Formula	Space group	Method	Volume per atom [Å³ per atom]
monoclinic PdPt5Cu4	P2/m	HISS	13.9
triclinic AgAlSiTeSe3	P1	PBEsol	25.3
orthorhombic La4Ni4Ge2AsP	Imm2	PBEsol	19.9
monoclinic TaNb3Ru5Co	Cm	r2SCAN	15.0